Calculated properties

Fe6CoAl intermetallic (P4/mmm) by r2SCAN with spin-orbit coupling, self-consistent -> self-consistent anisotropy constant K in r2SCAN 0.14 MJ/m³, self-consistent anisotropy energy per magnetic atom in r2SCAN 0.012 meV